According to HSE06 on r²SCAN+rVV10 geometries, non-polar orthorhombic (Pbcn) HfO2 with Y on 6.25% of the cation sites and compensating vacancies on 1.56% of the O sites, with the dopants filling adjacent cation planes in turn, normal to the polar phase's b axis (supercell of Hf₃₀Y₂O₆₃, σij = 0 for all components) (remark: not checked against measurements) has a highest filled level relative to the polar Pca21 phase's (aligned at the anions) of -0.29 eV and a lowest empty level relative to the polar Pca21 phase's (aligned at the anions) of -0.12 eV. According to HSE06 on r²SCAN+rVV10 geometries, antipolar orthorhombic ZrO₂ (space group Pbca) with substitutional scandium at 6.25% of cation sites, charge-compensating vacancies at 1.56% of O sites and uncompensated vacancies at another 1.56% of O sites (no applied stress, one SQS realization with cell contents Zr₃₀Sc₂O₆₂) (remark: not checked against measurements) has a highest filled level relative to the polar Pca21 phase's (aligned at the anions) of -0.07 eV and a lowest empty level relative to the polar Pca21 phase's (aligned at the anions) of -0.12 eV. At the HSE06 on r²SCAN+rVV10 geometries level, monoclinic (P21/c) ZrO2 with La on 12.5% of the cation sites and Nb on 12.5% of the cation sites (stress-free, one quasi-random Zr24La4Nb4O64 cell) (remark: not checked against measurements; the polar phase is strongly distorted) shows a highest filled level relative to the polar Pca21 phase's (aligned at the anions) of 0.17 eV and a lowest empty level relative to the polar Pca21 phase's (aligned at the anions) of -0.35 eV. At the HSE06 on r²SCAN+rVV10 geometries level, Pb-substituted Pbca HfO₂ (antipolar orthorhombic), Pb/(all cations) = 3.12%, compensating O vacancy site fraction = 1.56% (no applied stress, one SQS realization with cell contents Hf₃₁PbO₆₃) (remark: not checked against measurements) shows a highest filled level relative to the polar Pca21 phase's (aligned at the anions) of 0.02 eV and a lowest empty level relative to the polar Pca21 phase's (aligned at the anions) of 0.01 eV. According to HSE06 on r²SCAN+rVV10 geometries, tetragonal (P42/nmc) Hf0.5Zr0.5O2 with Y on 12.5% of the cation sites and Nb on 12.5% of the cation sites (stress-free, one quasi-random Hf12Zr12Y4Nb4O64 cell) (remark: not checked against measurements) has a highest filled level relative to the polar Pca21 phase's (aligned at the anions) of -0.11 eV and a lowest empty level relative to the polar Pca21 phase's (aligned at the anions) of 0.16 eV. According to HSE06 on r²SCAN+rVV10 geometries, tetragonal (P42/nmc) ZrO2 with Mo on 12.5% of the cation sites and compensating vacancies on 6.25% of the cation sites (stress-free, one quasi-random Zr26Mo4O64 cell) (remark: not checked against measurements; the tetragonal cell is distorted, and is tetragonal only on average) has a highest filled level relative to the polar Pca21 phase's (aligned at the anions) of -0.11 eV and a lowest empty level relative to the polar Pca21 phase's (aligned at the anions) of -0.04 eV. According to HSE06 on r²SCAN+rVV10 geometries, Dy-substituted Pbca ZrO₂ (antipolar orthorhombic), Dy/(all cations) = 6.25%, compensating O vacancy site fraction = 1.56% (no applied stress, one SQS realization with cell contents Zr₃₀Dy₂O₆₃) (remark: not checked against measurements; 4f levels left out) has a highest filled level relative to the polar Pca21 phase's (aligned at the anions) of -0.10 eV and a lowest empty level relative to the polar Pca21 phase's (aligned at the anions) of -0.01 eV. At the HSE06 on r²SCAN+rVV10 geometries level, tetragonal (P42/nmc) HfO2 with Lu on 3.12% of the cation sites and Ta on 3.12% of the cation sites (stress-free, one quasi-random Hf30LuTaO64 cell) (remark: not checked against measurements) shows a highest filled level relative to the polar Pca21 phase's (aligned at the anions) of -0.14 eV and a lowest empty level relative to the polar Pca21 phase's (aligned at the anions) of 0.13 eV. According to HSE06 on r²SCAN+rVV10 geometries, Y-doped tetragonal (P42/nmc) Hf₀.₅Zr₀.₅O₂ with Y on 12.5% of cation sites and compensating vacancies on 3.12% of O sites (no applied stress, one SQS realization with cell contents Hf₁₄Zr₁₄Y₄O₆₂) (remark: not checked against measurements) has a highest filled level relative to the polar Pca21 phase's (aligned at the anions) of -0.08 eV and a lowest empty level relative to the polar Pca21 phase's (aligned at the anions) of 0.27 eV. At the HSE06 on r²SCAN+rVV10 geometries level, the tetragonal P42/nmc phase of Hf₀.₅Zr₀.₅O₂ with La (12.5% of cation sites) and Si (6.25% of cation sites), charge-balanced by vacancies on 3.12% of the O sublattice (no applied stress, one SQS realization with cell contents Hf₁₃Zr₁₃La₄Si₂O₆₂) (remark: not checked against measurements; the tetragonal cell is distorted, and is tetragonal only on average) shows a highest filled level relative to the polar Pca21 phase's (aligned at the anions) of -0.09 eV and a lowest empty level relative to the polar Pca21 phase's (aligned at the anions) of 0.07 eV. At the HSE06 on r²SCAN+rVV10 geometries level, the tetragonal P42/nmc phase of ZrO₂ with Gd (6.25% of cation sites) and Ge (3.12% of cation sites), charge-balanced by vacancies on 1.56% of the O sublattice (no applied stress, one SQS realization with cell contents Zr₂₉Gd₂GeO₆₃) (remark: not checked against measurements; 4f levels left out) shows a highest filled level relative to the polar Pca21 phase's (aligned at the anions) of -0.17 eV and a lowest empty level relative to the polar Pca21 phase's (aligned at the anions) of 0.31 eV. According to HSE06 on r²SCAN+rVV10 geometries, t-ZrO₂ (space group P42/nmc) with 6.25% Ce placed in adjacent cation planes in turn, the planes perpendicular to c of the polar phase (supercell of Zr₃₀Ce₂O₆₄, σij = 0 for all components) (remark: not checked against measurements) has a highest filled level relative to the polar Pca21 phase's (aligned at the anions) of -0.20 eV and a lowest empty level relative to the polar Pca21 phase's (aligned at the anions) of 0.01 eV.